Calculated properties

At the MACE-MPA-0 (machine-learned potential) level, KGaGeO4 (I-4) shows a V/N of 17.0 Å³ per atom.